With r2SCAN-D4/SMD//B3LYP-D4, we obtain for the wet-etch step in which aqueous HF2⁻ and NH4⁺ together break the In-O bond of the In2O3 model In(OH)2(H2O)-OIn(OH)2(H2O) (pathway with the new ligand coordinating to the metal first, 3 additional explicit waters, preformed etchant complex at 1 mol/L) (remark: this method missed its lab check; includes the metal's uptake of water; the metal may hold too few waters; forms with a further bridge, which can be much lower, were left out) a Gibbs free energy change from the separated reactants to the product complex at 25 °C of -72.9 kJ mol⁻¹.

Calculations on HF2⁻-mediated Si–Ge bond scission in the SiGe model cluster Si(GeH3)(OH)2-GeH3 in water (with 2 extra explicit water molecules and 1 M etchant, via an associative route) with LC-ωPBE-D3(BJ)/SMD//B3LYP-D4 (remark: this method missed its lab check) yield a Gibbs free energy change from the separated reactants to the product complex at 25 °C of -85.5 kJ mol⁻¹.

With PBE0-D3(BJ)/SMD//B3LYP-D4, we obtain for HF2⁻-mediated Sn–O bond scission in the SnO2 model cluster Sn(OH)F2-OSn(OH)3 in water (3 additional explicit H₂O, etchant at 1 mol L⁻¹, path starting with binding of the new group at the metal center) (remark: this method missed its lab check; includes the metal's uptake of water; the metal may hold too few waters; forms with a further bridge, which can be much lower, were left out) a Gibbs free energy change from the separated reactants to the product complex at 25 °C of -157.4 kJ mol⁻¹.

Calculations on the reaction of Si(NHSiH3)(NH2)2-NH2 (cluster model of silicon nitride) with HO2⁻ in water that cleaves the Si-N bond of the cluster while leaving the O-O bond of HO2⁻ intact (with 3 extra explicit water molecules and 1 M etchant, via an associative route) with ωB97M-V/SMD//B3LYP-D4 (remark: this method missed its lab check) yield a Gibbs free energy change from the separated reactants to the product complex at 25 °C of -22.0 kJ mol⁻¹.